Calculated properties

## a single Al adatom on Ru(0001), with a full layer of H in fcc hollows
r2SCAN+rVV10 results
adatom–H bond length (shortest) at the lowest-barrier diffusion transition state: 2.19 Å
elevation above the unadsorbed surface's outermost atom at the activated state of the easiest hop: 1.59 Å
Bader charge at the transition state of the lowest-barrier hop: 0.81 e
absolute Hirshfeld spin moment of the adatom at the saddle point of the easiest hop: 0.00 μ_B

## single Cu_ad on Si(111) with all top-layer Si atoms singly H-terminated
r2SCAN+rVV10 results
adatom–H bond length (shortest) at the lowest-barrier diffusion transition state: 1.68 Å
elevation above the unadsorbed surface's outermost atom at the activated state of the easiest hop: -0.29 Å
Bader charge at the transition state of the lowest-barrier hop: 0.35 e
absolute Hirshfeld spin moment of the adatom at the saddle point of the easiest hop: 0.03 μ_B